First-principles data

the bands' velocities (r2SCAN, with PBEsol's spin-orbit correction) run on ReMo2WK2O12 (R-3m) finished: plasma energy in r2SCAN, with any correction for spin-orbit coupling = 4.05 eV
the bands' velocities (r2SCAN, with PBEsol's spin-orbit correction) run on Zn2AuCs (R3m), spin-orbit: if heavy finished: plasma energy in r2SCAN, with any correction for spin-orbit coupling = 4.79 eV
the bands' velocities (r2SCAN, with PBEsol's spin-orbit correction) run on SnPdLi2 (F-43m), spin-orbit: if heavy finished: plasma energy in r2SCAN, with any correction for spin-orbit coupling = 7.27 eV
the bands' velocities (r2SCAN, with PBEsol's spin-orbit correction) run on ScTe3 (Cmcm), spin-orbit: if heavy finished: plasma energy in r2SCAN, with any correction for spin-orbit coupling = 5.79 eV
the bands' velocities (r2SCAN, with PBEsol's spin-orbit correction) run on ordered Hf0.5Zr0.5Ru (Fm-3m), spin-orbit: if heavy finished: plasma energy in r2SCAN, with any correction for spin-orbit coupling = 4.09 eV
the bands' velocities (r2SCAN, with PBEsol's spin-orbit correction) run on BiSc5Se4 (Immm) finished: plasma energy in r2SCAN, with any correction for spin-orbit coupling = 4.26 eV
the bands' velocities (r2SCAN, with PBEsol's spin-orbit correction) run on BaK2Te (I4/mmm), spin-orbit: if heavy finished: plasma energy in r2SCAN, with any correction for spin-orbit coupling = 2.40 eV
the bands' velocities (r2SCAN, with PBEsol's spin-orbit correction) run on Sn2Y (Cmcm), spin-orbit: if heavy finished: plasma energy in r2SCAN, with any correction for spin-orbit coupling = 4.90 eV